Calculated properties

Calculations on tetragonal Ti₄FeZn (#123) with DFT-PBEsol (remark: without LO-TO splitting) yield a highest optical phonon frequency at Γ of 340 cm-1.

With PET-OMat-S (machine-learned potential), we obtain for monoclinic InCu₃Au₄Sn₄ (#12) (remark: without LO-TO splitting) a highest optical phonon frequency at Γ of 174 cm-1.

With DFT-r2SCAN, we obtain for orthorhombic BaCuGa₂ (#63) (remark: without LO-TO splitting) a highest optical phonon frequency at Γ of 209 cm-1.

With DFT-PBEsol, we obtain for trigonal Sr₂CaAg₃ (#164) (remark: without LO-TO splitting) a highest optical phonon frequency at Γ of 161 cm-1.